DFT results

BEEF-vdW on rev-vdW-DF2 geometries run on pristine GaN(10-10), ordered monolayer of the phosphonic acid C12H27O3P (R-PO(OH)2 → RPO3H* + H*, R = dodecyl, H* on a surface anion), 2.43 molecules per nm², 2 per cell (remark: this kind of calculation missed its lab check; such changes were mostly too negative; protons moved, so the layer isn't quite the equation's product) finished: work function change upon coating (vacuum level shift, no band bending) = 0.77 eV
rev-vdW-DF2 run on bare Rh(111), ordered monolayer of the carboxylic acid C9H18O2 (R-COOH → RCOO* + ½ H2, R = octyl), 4.02 molecules per nm², 1 per cell (remark: this kind of calculation missed its lab check; such changes were mostly too negative) finished: ΔWF upon coating = -1.42 eV
r²SCAN+rVV10 on rev-vdW-DF2 geometries run on bare Pt(111), ordered monolayer of the carboxylic acid C9H18O2 (R-COOH → RCOO* + ½ H2, R = octyl), 5 molecules per nm², 1 per cell (remark: this kind of calculation missed its lab check; such changes were mostly too negative) finished: ΔWF upon coating = -2.21 eV